Task: estimate the DLPNO-CCSD(T)/CBS//B3LYP-D4 plus ωB97M-V/SMD solvation result for the aqueous-phase process Si(NH2)3(NHSiH3) + H3PO4 → NH3 + Si(NH2)2(NHSiH3)(OP(O)(OH)2) (undissociated species, c = 1 mol/L, pure H2O as implicit solvent only) (remark: checked against only a few measurements).
Answer: Gibbs energy of reaction at 25 °C -78.3 kJ/mol

Task: estimate the DLPNO-CCSD(T)/CBS//B3LYP-D4 plus ωB97M-V/SMD solvation result for the aqueous reaction H11N7Si4 (SMILES N[Si]12N[SiH]3N[SiH](N[SiH](N3)N1)N2) + H2O → H13N7OSi4 (SMILES N[SiH]1N[SiH]2N[SiH](N1)N[Si](N)(O)N2) (undissociated species, c = 1 mol/L, pure H2O as implicit solvent only) (remark: checked against only a few measurements).
Answer: Gibbs energy of reaction at 25 °C -81.8 kJ/mol

Q: What does r²SCAN-D4/SMD//B3LYP-D4 give for the reaction H2O2 + Ti(NH2)3(NHTi(NH2)3) → Ti(NH2)4 + Ti(NH2)3(OOH) in aqueous solution (undissociated species, c = 1 mol/L, pure H2O as implicit solvent only) (remark: checked against only a few measurements)?
A: The Gibbs energy of reaction at 25 °C is -39.9 kJ/mol.

Task: estimate the r²SCAN-D4/SMD//B3LYP-D4 result for the conversion of Si(OH)(CH3)2(OSi(OH)3) and HF into SiF(OH)(CH3)2 and Si(OH)4 in water (undissociated species, c = 1 mol/L, pure H2O as implicit solvent only) (remark: checked against only a few measurements; the continuum hydrates HF too weakly).
Answer: Gibbs energy of reaction at 25 °C -41.9 kJ/mol

Q: What does LC-ωPBE-D3(BJ)/SMD//B3LYP-D4 give for the aqueous reaction H3PO4 + Ga(OH)2(NHGa(OH)2(H2O))(H2O) → P(O)(OH)2(OGa(OH)2(H2O)) + Ga(OH)2(NH2)(H2O) (undissociated molecules at 1 mol/L in pure water, no explicit solvent) (remark: checked against only a few measurements)?
A: The Gibbs energy of reaction at 25 °C is -48.8 kJ/mol.

Q: What does DLPNO-CCSD(T)/CBS//B3LYP-D4 plus ωB97M-V/SMD solvation give for the reaction H2O + Si(OH)2(GeH3)2 → Si(OH)3(GeH3) + GeH4 in aqueous solution (undissociated species, c = 1 mol/L, pure H2O as implicit solvent only) (remark: checked against only a few measurements)?
A: The Gibbs energy of reaction at 25 °C is -106.2 kJ/mol.

Q: What does ωB97M-V/SMD//B3LYP-D4 give for the aqueous reaction NH2OH + SiF(NH2)2(NHSiH3) → SiF(NH2)2(ONH2) + SiH3(NH2) (undissociated molecules at 1 mol/L in pure water, no explicit solvent) (remark: checked against only a few measurements)?
A: The Gibbs energy of reaction at 25 °C is -25.5 kJ/mol and the electronic energy of reaction is -21.8 kJ/mol.

Task: estimate the ωB97M-V/SMD//B3LYP-D4 result for the aqueous reaction H2O + In(OH)2(SbH2)(H2O) → In(OH)3(H2O) + SbH3 (undissociated molecules at 1 mol/L in pure water, no explicit solvent) (remark: checked against only a few measurements).
Answer: Gibbs energy of reaction at 25 °C 53.5 kJ/mol and electronic energy of reaction 76.3 kJ/mol

Q: What does PBE0-D3(BJ)/SMD//B3LYP-D4 give for the reaction H3PO4 + Zr(OH)3(OSi(OH)3) → Zr(OH)3(OP(O)(OH)2) + Si(OH)4 in aqueous solution (undissociated species, c = 1 mol/L, pure H2O as implicit solvent only) (remark: checked against only a few measurements)?
A: The Gibbs energy of reaction at 25 °C is -12.5 kJ/mol.

Task: estimate the DLPNO-CCSD(T)/CBS//B3LYP-D4 plus ωB97M-V/SMD solvation result for the conversion of [Si(OH)3(SiH2BH3)]⁻ and CH3C(O)OOH to [Si(OH)3(OSiH2BH3)]⁻ and CH3COOH in water (undissociated species, c = 1 mol/L, pure H2O as implicit solvent only) (remark: checked against only a few measurements).
Answer: Gibbs energy of reaction at 25 °C -556.3 kJ/mol

Q: What does DLPNO-CCSD(T)/CBS//B3LYP-D4 plus ωB97M-V/SMD solvation give for the aqueous reaction H13FSi9 (SMILES F[Si]12[SiH2][SiH]3[SiH2][SiH]([SiH2][SiH]1[SiH2]3)[SiH2]2) + H2O2 → H13FOSi9 (SMILES F[Si]12O[SiH2][SiH]3[SiH2][SiH]([SiH2][SiH]1[SiH2]3)[SiH2]2) + H2O (undissociated species, c = 1 mol/L, pure H2O as implicit solvent only) (remark: checked against only a few measurements)?
A: The Gibbs energy of reaction at 25 °C is -514.0 kJ/mol.

Q: What does LC-ωPBE-D3(BJ)/SMD//B3LYP-D4 give for the aqueous reaction H2O + Ge(OH)3(NHGeH3) → GeH3(NH2) + Ge(OH)4 (undissociated molecules at 1 mol/L in pure water, no explicit solvent) (remark: checked against only a few measurements)?
A: The Gibbs energy of reaction at 25 °C is -10.8 kJ/mol.

Task: estimate the ωB97M-V/SMD//B3LYP-D4 result for the aqueous reaction H2O + SiH(OSiH3)3 → SiH3(OH) + SiH(OH)(OSiH3)2 (undissociated molecules at 1 mol/L in pure water, no explicit solvent) (remark: checked against only a few measurements).
Answer: Gibbs energy of reaction at 25 °C 6.8 kJ/mol and electronic energy of reaction 21.3 kJ/mol

Q: What does ωB97M-V/C-PCM//B3LYP-D4 give for the reaction HF + GeF3(SnH3) → GeF4 + SnH4 in aqueous solution (undissociated species, c = 1 mol/L, pure H2O as implicit solvent only) (remark: checked against only a few measurements)?
A: The Gibbs energy of reaction at 25 °C is 40.8 kJ/mol.

Q: What does LC-ωPBE-D3(BJ)/SMD//B3LYP-D4 give for NH2OH + Ga(OH)2(NHGa(OH)2(H2O))(H2O) = Ga(OH)2(ONH2)(H2O) + Ga(OH)2(NH2)(H2O) (aqueous, left to right) (undissociated species, c = 1 mol/L, pure H2O as implicit solvent only) (remark: checked against only a few measurements)?
A: The Gibbs energy of reaction at 25 °C is -36.6 kJ/mol.

Q: What does ωB97M-V/C-PCM//B3LYP-D4 give for the reaction H2O + Zr(OH)3(OZrF3) → ZrF3(OH) + Zr(OH)4 in aqueous solution (undissociated species, c = 1 mol/L, pure H2O as implicit solvent only) (remark: checked against only a few measurements)?
A: The Gibbs energy of reaction at 25 °C is 10.7 kJ/mol.

Q: What does PBE0-D3(BJ)/SMD//B3LYP-D4 give for the reaction HF + SiCl(OSiH3)3 → HCl + SiF(OSiH3)3 in aqueous solution (undissociated species, c = 1 mol/L, pure H2O as implicit solvent only) (remark: checked against only a few measurements; the continuum hydrates HF too weakly)?
A: The Gibbs energy of reaction at 25 °C is -35.3 kJ/mol.

Task: estimate the DLPNO-CCSD(T)/CBS//B3LYP-D4 plus ωB97M-V/SMD solvation result for the aqueous reaction NH3 + SiF2(OH)(OSiH3) → SiF2(OH)(NH2) + SiH3(OH) (undissociated molecules at 1 mol/L in pure water, no explicit solvent) (remark: checked against only a few measurements).
Answer: Gibbs energy of reaction at 25 °C 42.2 kJ/mol

Task: estimate the r²SCAN-D4/SMD//B3LYP-D4 result for the reaction H2O + GeH(OH)3 → H2 + Ge(OH)4 in aqueous solution (undissociated species, c = 1 mol/L, pure H2O as implicit solvent only) (remark: checked against only a few measurements).
Answer: Gibbs energy of reaction at 25 °C -22.5 kJ/mol

Task: estimate the r²SCAN-D4/SMD//B3LYP-D4 result for the reaction H2O + SiF3(OP(O)(OH)2) → H3PO4 + SiF3(OH) in aqueous solution (undissociated species, c = 1 mol/L, pure H2O as implicit solvent only) (remark: checked against only a few measurements).
Answer: Gibbs energy of reaction at 25 °C -24.9 kJ/mol

Task: estimate the PBE0-D3(BJ)/SMD//B3LYP-D4 result for the reaction HCl + Nb(O)(OH)2(NHNb(O)(OH)2) → Nb(O)(OH)2(NH2) + Nb(O)Cl(OH)2 in aqueous solution (undissociated species, c = 1 mol/L, pure H2O as implicit solvent only) (remark: checked against only a few measurements).
Answer: Gibbs energy of reaction at 25 °C -86.2 kJ/mol

Task: estimate the ωB97M-V/SMD//B3LYP-D4 result for the reaction Si(OH)3(CH3) + H2O → CH4 + Si(OH)4 in aqueous solution (undissociated species, c = 1 mol/L, pure H2O as implicit solvent only) (remark: checked against only a few measurements).
Answer: Gibbs energy of reaction at 25 °C -99.2 kJ/mol and electronic energy of reaction -90.0 kJ/mol

Q: What does DLPNO-CCSD(T)/CBS//B3LYP-D4 plus ωB97M-V/SMD solvation give for the reaction in water with reactants H3PO4 and SiH(OH)(SiH3)2 and products P(O)(OH)2(OSiH(OH)(SiH3)) and SiH4 (undissociated species, c = 1 mol/L, pure H2O as implicit solvent only) (remark: checked against only a few measurements)?
A: The Gibbs energy of reaction at 25 °C is -101.3 kJ/mol.

Task: estimate the DLPNO-CCSD(T)/CBS//B3LYP-D4 plus ωB97M-V/SMD solvation result for the aqueous reaction SiF2(NH2)(NHSiH3) + H2O → SiH3(NH2) + SiF2(OH)(NH2) (undissociated molecules at 1 mol/L in pure water, no explicit solvent) (remark: checked against only a few measurements).
Answer: Gibbs energy of reaction at 25 °C -31.8 kJ/mol

Task: estimate the DLPNO-CCSD(T)/CBS//B3LYP-D4 plus ωB97M-V/SMD solvation result for the aqueous reaction H3PO4 + Zr(OH)3(OSi(OH)3) → Si(OH)3(OP(O)(OH)2) + Zr(OH)4 (undissociated species, c = 1 mol/L, pure H2O as implicit solvent only) (remark: checked against only a few measurements).
Answer: Gibbs energy of reaction at 25 °C 21.5 kJ/mol

Task: estimate the PBE0-D3(BJ)/SMD//B3LYP-D4 result for the aqueous-phase process Si(OH)3(NH2) + H2SO4 → NH3 + Si(OH)3(OS(O)2(OH)) (undissociated species, c = 1 mol/L, pure H2O as implicit solvent only) (remark: checked against only a few measurements).
Answer: Gibbs energy of reaction at 25 °C -27.9 kJ/mol

Q: What does PBE0-D3(BJ)/SMD//B3LYP-D4 give for the aqueous reaction CH3C(O)OOH + GeF3(SnH3) → CH3COOH + GeF3(OSnH3) (undissociated molecules at 1 mol/L in pure water, no explicit solvent) (remark: checked against only a few measurements)?
A: The Gibbs energy of reaction at 25 °C is -308.5 kJ/mol.

Task: estimate the ωB97M-V/SMD//B3LYP-D4 result for the reaction Br2 + GaCl2(PH2)(H2O) → PH2Br + GaBrCl2(H2O) in aqueous solution (undissociated species, c = 1 mol/L, pure H2O as implicit solvent only) (remark: checked against only a few measurements).
Answer: Gibbs energy of reaction at 25 °C -190.9 kJ/mol and electronic energy of reaction -193.0 kJ/mol

Q: What does r²SCAN-D4/SMD//B3LYP-D4 give for the aqueous reaction NH3 + GeH2(SiH3)2 → GeH2(NH2)(SiH3) + SiH4 (undissociated molecules at 1 mol/L in pure water, no explicit solvent) (remark: checked against only a few measurements)?
A: The Gibbs energy of reaction at 25 °C is 29.9 kJ/mol.

Q: What does ωB97M-V/SMD//B3LYP-D4 give for the reaction NH3 + SiF(OH)3 → HF + Si(OH)3(NH2) in aqueous solution (undissociated species, c = 1 mol/L, pure H2O as implicit solvent only) (remark: checked against only a few measurements; the continuum hydrates HF too weakly)?
A: The Gibbs energy of reaction at 25 °C is 78.5 kJ/mol and the electronic energy of reaction is 76.3 kJ/mol.

Q: What does LC-ωPBE-D3(BJ)/SMD//B3LYP-D4 give for the reaction HF + GeH2(OH)(SiH3) → GeH2F(OH) + SiH4 in aqueous solution (undissociated species, c = 1 mol/L, pure H2O as implicit solvent only) (remark: checked against only a few measurements; the continuum hydrates HF too weakly)?
A: The Gibbs energy of reaction at 25 °C is -59.5 kJ/mol.

Task: estimate the r²SCAN-D4/SMD//B3LYP-D4 result for the aqueous reaction HF + H14Si9 (SMILES [SiH2]1[SiH]2[SiH2][SiH]3[SiH2][SiH]1[SiH2][SiH]3[SiH2]2) → H15FSi9 (SMILES F[SiH]1[SiH2][SiH]2[SiH2][SiH2][SiH2][SiH]([SiH2]1)[SiH2]2) (undissociated species, c = 1 mol/L, pure H2O as implicit solvent only) (remark: checked against only a few measurements; the continuum hydrates HF too weakly).
Answer: Gibbs energy of reaction at 25 °C -69.7 kJ/mol